First-principles data

## Ca-La-Y compound CaLa4Y (P4/mmm, No. 123)
PET-MAD-S 1.6 (machine-learned potential) results
remark: without LO-TO splitting
ω_max(Γ): 131 cm^-1

## FrOsF6 (R-3), neutral F vacancy, 24-atom cell, from the pure elements
BEEF-vdW results
remark: doubtful: it includes the strain energy of another functional's geometry
formation energy E_f: 3.96 eV